According to binary-encounter-Bethe (BEB) theory on Hartree-Fock orbitals with an ωB97M-V threshold, gaseous GaCl(PH3) (name: chloro(phosphine)gallium) (remark: this method missed its lab check) has a σ_max (total electron-impact ionization) of 11.4 Å².
According to binary-encounter-Bethe (BEB) theory on G0W0 levels//ωB97X-D3(BJ), gaseous SiCl2(OMe2) (name: dichloro(dimethyl ether)silicon) (remark: this method missed its lab check) has a σ_max (total electron-impact ionization) of 18.4 Å².
According to binary-encounter-Bethe (BEB) theory on Hartree-Fock orbitals with an ωB97M-V threshold, gaseous SnH2(OMe)2 (name: dihydridodimethoxotin) (remark: this method missed its lab check) has a σ_max (total electron-impact ionization) of 13.1 Å².
According to binary-encounter-Bethe (BEB) theory on G0W0 levels//ωB97X-D3(BJ), gaseous NiO(OH) (name: hydroxooxonickel) (remark: not checked against measurements) has a σ_max (total electron-impact ionization) of 7.12 Å² and an energy of the electron-impact ionisation cross-section maximum of 110 eV.
According to binary-encounter-Bethe (BEB) theory on G0W0 levels//ωB97X-D3(BJ), gaseous NbF4(NCO) (name: tetrafluoro(isocyanato)niobium) (remark: not checked against measurements) has a σ_max (total electron-impact ionization) of 12.8 Å² and an energy of the electron-impact ionisation cross-section maximum of 108 eV.
At the binary-encounter-Bethe (BEB) theory on Hartree-Fock orbitals with an ωB97M-V threshold level, gaseous AlH(NCO) (name: hydrido(isocyanato)aluminium) (remark: this method missed its lab check) shows a σ_max (total electron-impact ionization) of 7.51 Å².
At the binary-encounter-Bethe (BEB) theory on G0W0 levels//ωB97X-D3(BJ) level, gaseous InCl3(NCMe) (name: (acetonitrile)trichloroindium) (remark: this method missed its lab check) shows a σ_max (total electron-impact ionization) of 20.6 Å².
At the binary-encounter-Bethe (BEB) theory on Hartree-Fock orbitals with an ωB97M-V threshold level, gaseous SbOBr3 (name: tribromooxoantimony) (remark: this method missed its lab check) shows a σ_max (total electron-impact ionization) of 15.8 Å².
At the binary-encounter-Bethe (BEB) theory on Hartree-Fock orbitals with an ωB97M-V threshold level, gaseous SnFBr (name: bromofluorotin) (remark: this method missed its lab check) shows a σ_max (total electron-impact ionization) of 8.45 Å².
According to binary-encounter-Bethe (BEB) theory on G0W0 levels//ωB97X-D3(BJ), gaseous Ru(CO)(N2) (name: carbonyl(dinitrogen)ruthenium) (remark: not checked against measurements) has a σ_max (total electron-impact ionization) of 13.7 Å² and an energy of the electron-impact ionisation cross-section maximum of 79 eV.
According to binary-encounter-Bethe (BEB) theory on Hartree-Fock orbitals with an ωB97M-V threshold, gaseous GaHMe (name: hydrido(methyl)gallium) (remark: this method missed its lab check) has a σ_max (total electron-impact ionization) of 6.90 Å².
According to binary-encounter-Bethe (BEB) theory on Hartree-Fock orbitals with an ωB97M-V threshold, gaseous TeMe(NHtBu) (name: (tert-butylamido)(methyl)tellurium) (remark: this method missed its lab check) has a σ_max (total electron-impact ionization) of 20.9 Å².
At the binary-encounter-Bethe (BEB) theory on G0W0 levels//ωB97X-D3(BJ) level, gaseous [CuBr]2 (name: copper monobromide dimer) (remark: not checked against measurements) shows a σ_max (total electron-impact ionization) of 14.2 Å² and an energy of the electron-impact ionisation cross-section maximum of 105 eV.
According to binary-encounter-Bethe (BEB) theory on Hartree-Fock orbitals with an ωB97M-V threshold, gaseous SiMe3(OAc) (name: (acetato)trimethylsilane) (remark: this method missed its lab check) has a σ_max (total electron-impact ionization) of 18.2 Å².
At the binary-encounter-Bethe (BEB) theory on G0W0 levels//ωB97X-D3(BJ) level, gaseous SnClBr3 (name: tribromochlorotin) (remark: this method missed its lab check) shows a σ_max (total electron-impact ionization) of 19.1 Å².
At the binary-encounter-Bethe (BEB) theory on G0W0 levels//ωB97X-D3(BJ) level, gaseous GeCl2I (name: dichloroiodogermyl radical) (remark: this method missed its lab check) shows a σ_max (total electron-impact ionization) of 15.6 Å².
At the binary-encounter-Bethe (BEB) theory on G0W0 levels//ωB97X-D3(BJ) level, gaseous SnMe(NH2)2 (name: diamido(methyl)tin) (remark: this method missed its lab check) shows a σ_max (total electron-impact ionization) of 13.6 Å².
At the binary-encounter-Bethe (BEB) theory on G0W0 levels//ωB97X-D3(BJ) level, gaseous Ti(OMe)4(AsH3) (name: (arsine)tetramethoxotitanium) (remark: not checked against measurements) shows a σ_max (total electron-impact ionization) of 29.1 Å² and an energy of the electron-impact ionisation cross-section maximum of 77 eV.
At the binary-encounter-Bethe (BEB) theory on Hartree-Fock orbitals with an ωB97M-V threshold level, gaseous B(SMe)3 (name: tris(methanethiolato)borane) (remark: this method missed its lab check) shows a σ_max (total electron-impact ionization) of 21.5 Å².
According to binary-encounter-Bethe (BEB) theory on G0W0 levels//ωB97X-D3(BJ), gaseous La(OH)3 (name: trihydroxolanthanum) (remark: not checked against measurements) has a σ_max (total electron-impact ionization) of 12.4 Å² and an energy of the electron-impact ionisation cross-section maximum of 83 eV.
According to binary-encounter-Bethe (BEB) theory on G0W0 levels//ωB97X-D3(BJ), gaseous TiCl4(PMe3) (name: tetrachloro(trimethylphosphine)titanium) (remark: not checked against measurements) has a σ_max (total electron-impact ionization) of 30.8 Å² and an energy of the electron-impact ionisation cross-section maximum of 68 eV.
At the binary-encounter-Bethe (BEB) theory on Hartree-Fock orbitals with an ωB97M-V threshold level, gaseous TeH(NEt2) (name: (diethylamido)hydridotellurium) (remark: this method missed its lab check) shows a σ_max (total electron-impact ionization) of 18.2 Å².
According to binary-encounter-Bethe (BEB) theory on Hartree-Fock orbitals with an ωB97M-V threshold, gaseous SbCl2(OMe) (name: dichloro(methoxo)antimony) (remark: this method missed its lab check) has a σ_max (total electron-impact ionization) of 13.9 Å².
According to binary-encounter-Bethe (BEB) theory on Hartree-Fock orbitals with an ωB97M-V threshold, gaseous SeO2Cl2 (name: dichlorodioxoselenium) (remark: this method missed its lab check) has a σ_max (total electron-impact ionization) of 10.6 Å².